CoNi3Be4 (space group R3); DFT (r2SCAN); K0: 173 GPa
YBO3 (space group R-3c, No. 167); r2SCAN+U; mass per unit volume: 4.13 g/cm³
FeMoO4 (space group P-42_1m, No. 113); r2SCAN+U; K0: 217 GPa
Zr2Fe17 (space group P6_3/mmc, No. 194); DFT (r2SCAN); mass per unit volume: 7.50 g/cm³; decomposition energy (negative if stable): 56 meV per atom; cohesive energy (E_coh): 4.79 eV per atom; total density of states (TDOS) at EF: 0.46 per eV per atom
ZnSc2S4 (space group Fd-3m, No. 227); DD-r2SCANH with spin-orbit coupling; excess of the smallest direct bandgap over the fundamental bandgap at the DD-r2SCANH level: 0.00 eV
MgAl2SiN4 (010) surface (space group Pc, No. 7); DFT (r2SCAN); surface energy: 1.94 J m-2
HfSbSiSe6 (space group P-31m); r2SCAN+rVV10; mass per unit volume: 5.88 g/cm³; decomposition energy (negative if stable): 135 meV per atom; cohesive energy (E_coh): 4.02 eV per atom; total density of states (TDOS) at EF: 0.16 per eV per atom
Ca2Fe2O5 (space group Pnma, No. 62); r2SCAN+U; net spin moment: 0.00 μB/atom
Nb3In6Si (space group Cm, No. 8); DFT (r2SCAN); enthalpy of formation: -0.16 eV per atom
Sn2O (space group C222, No. 21); r2SCAN+rVV10; mass per unit volume: 5.73 g/cm³; decomposition energy (negative if stable): 187 meV per atom; cohesive energy (E_coh): 4.05 eV per atom; total density of states (TDOS) at EF: 0.04 per eV per atom
K3LiGe4 (space group Pnma, No. 62); hybrid DFT (HSE06); enthalpy of formation: -0.24 eV per atom
Pt2Se (space group P2_12_12_1, No. 19), NM calculation; r2SCAN+rVV10; enthalpy of formation: -0.06 eV per atom
CuGe2O5 (space group C2/m); DFT (r2SCAN); computed VBM–CBM gap: 0.50 eV
BaSc2ZrO6 (space group C2/m, No. 12); hybrid DFT (HSE06); computed VBM–CBM gap: 5.60 eV
Fr3(TeO3)I (10-10) surface (space group P3, No. 143); DFT (r2SCAN) (remark: perhaps lowered by a distortion); surface energy: 0.21 J m-2
KGd4H3Br8 (space group P2_1/m, No. 11); hybrid DFT (HSE06); computed VBM–CBM gap: 0.99 eV
NiPd6Se4 (space group P2_12_12, No. 18); PBEsol with the coupling to phonons; γ: 16.36 mJ/(mol K²)
Sr2AuBi (space group Fm-3m); HSE06 with spin-orbit coupling; minimum direct gap minus fundamental gap from HSE06 with spin-orbit coupling: 0.00 eV; HSE06 energy gap without minus with spin-orbit interaction: 0.26 eV
BeZnGe2Sb4 (space group I-42m, No. 121); DFT (r2SCAN); shear modulus of elasticity: 35 GPa; Young modulus: 88 GPa
HoOCl (space group Pmmn, No. 59); r2SCAN+rVV10; K0: 35 GPa
Nb2VO3 (space group P4/mmm, No. 123); DFT (r2SCAN); largest site-resolved magnetic moment: 1.30 Bohr magnetons; magnetic polarization J: 0.00 T; abs(P(EF)): 0.00 %; magnetic energy difference ΔE = E_other − EFM (lowest-energy other order): -91 meV per magnetic atom
Ta2Mn3Fe (space group Amm2, No. 38); DFT (r2SCAN); enthalpy of formation: -0.09 eV per atom
Fe4CoB3 (space group Fmm2, No. 42); DFT (r2SCAN); mass per unit volume: 7.32 g/cm³; decomposition energy (negative if stable): 53 meV per atom; cohesive energy (E_coh): 5.45 eV per atom; total density of states (TDOS) at EF: 0.54 per eV per atom
CuGe3 (space group P-3m1, No. 164); DFT (r2SCAN); enthalpy of formation: 0.03 eV per atom